Computed values

Formula & Space group & measured & Theory & Static relative permittivity \\
\hline
KCaIrH6 & F-43m & - & DFT-r2SCAN & 9.4 \\
TaO2(ClO2) & Pc & - & r2SCAN+rVV10 & 26.8 \\
Tl9SbTe3S3 & P1 & - & r2SCAN+rVV10 & 35.8 \\
Na5Li4Ta3S12 & Pmn21 & - & DFT-r2SCAN & 6.6 \\
LiCaN & P4/nmm & - & DFT-r2SCAN & 25.6 \\
NbO2I & P21/m & - & r2SCAN+rVV10 & 14.2 \\
rhombohedral perovskite BaTiO3 & - & static permittivity 500 (trigonal, 173 to 203 K, approximate, below 1e8 Hz) & DFT (LDA) & 88.1 \\
NaMgBO3 & P213 & - & DFT-r2SCAN & 5.8 \\
KAgTe & P63/mmc & - & r2SCAN+rVV10 & 9.5 \\
LiRaBr3 & I4/mcm & - & r2SCAN+rVV10 & 12.3 \\
NaIrS2 & P63/mmc & - & r2SCAN+rVV10 & 10.9 \\
BiTaO4 & P2/c & BiTaO4 (phase not stated): static permittivity 43.5 (ceramic, microwave frequency) & DFT-r2SCAN & 49.0 \\